crystal & space group & method & highest polar longitudinal frequency [cm-1] \\
\hline
CoIn2SnO6 & R3 & r2SCAN+U and HSE06 & 651 \\